Computed values

When a ZrSe2(0001) (P-3m1)/DyCl3(021) (Cmcm) junction is calculated with r2SCAN+rVV10 with HSE06 band edges (remark: 4f levels left out), the valence band step from the substrate to the film is 2.56 eV and the conduction band step from the substrate to the film is -1.38 eV.
We ran r2SCAN+rVV10 on the ZrAl3(001) (I4/mmm)/Cr2AlC(0001) (P63/mmc) interface and found that its work per unit area to separate the interface into two free surfaces is 4.47 J/m², its shortest interatomic distance across the interface is 2.46 angstrom and its CPD is -0.50 eV.
We ran r2SCAN+rVV10 on C54-type TiSi2(111) covered by Sb(0001) and found that its reversible work per unit area to separate the interface into two free surfaces is 0.70 J/m², its effective work of adhesion min(W_sep, 2γ_metal) is 0.60 J/m², its contact angle (CA) is 0 ° and its interface distance d_int is 2.06 angstrom.
We ran dielectric-dependent PBE0 on Si with a Si0.5Zn0.5O0.91N0.39 overlayer (remark: a learned potential made the glass; this method failed its lab check) and found that its calculated band gap of the dielectric is 4.890 eV.
We ran r2SCAN+rVV10 with HSE06 band edges on MoS2(0001) (P63/mmc) covered by NbN(10-11) (P-6m2) (remark: this method failed a lab check: a barrier's change between two metals on one substrate) and found that its barrier height ΦBn is 0.57 eV and its barrier height ΦBp is 0.88 eV.
We ran r2SCAN+rVV10 with HSE06 band edges on NbC(100)/1L-MoS2 (remark: this method failed a lab check: a barrier's change between two contacts, against spectra) and found that its barrier height ΦBn is 0.199 eV and its barrier height ΦBp is 1.878 eV.
We ran r2SCAN+rVV10 on the LiPd(10-10) (P-6m2)/RhTe(10-10) (P63/mmc) interface and found that its work per unit area to separate the interface into two free surfaces is 2.06 J/m², its shortest interatomic distance across the interface is 2.65 angstrom and its CPD is -0.24 eV.
We ran HSE06+SOC on In0.125Al0.875N/Al0.25Ga0.75N on ZnO(0001) (remark: this method failed a lab check: barrier for holes) and found that its valence band step from the second layer to the first layer is -0.303 eV.
We ran dielectric-dependent PBE0 on amorphous Al0.6Mg0.4O0.95N0.24 on 4H-SiC (remark: a learned potential made the glass) and found that its calculated band gap of the dielectric is 5.284 eV.
We ran r2SCAN+rVV10 with HSE06 band edges on LaScO3(100) covered by Pb(001) and found that its barrier height ΦBn is 2.13 eV.
When ZnO(10-10) covered by WIr3 is calculated with r2SCAN with HSE06 band edges (remark: this method failed its lab check), the barrier height ΦBn is -0.06 eV and the barrier height ΦBp is 2.56 eV.
When InP(110) covered by Yb3Ge5 is calculated with r2SCAN with HSE06 band edges (remark: this method failed a lab check: a barrier's change between two contacts on one III–V crystal; this method failed a lab check: a barrier's change between two nitrides or other such compounds on Si or Ge), the barrier height ΦBn is 0.23 eV and the barrier height ΦBp is 1.11 eV.